DFT results

ordered GeSe0.5Te0.5 [Cm] by HSE -> volume 25 A^3/atom